Calculated properties

## BaPt4As6 (C2/c), (001) surface, ending in half a plane of BaPt2 over As, from the bulk band edges
HSE06 results
E_vac − E_CBM: 3.38 eV

## cubic TiC, (110) slab, TiC termination above TiC
r2SCAN results
outward relaxation of surface Ti atoms relative to the slab center: -0.15 Å
outward relaxation of surface C atoms relative to the slab center: -0.02 Å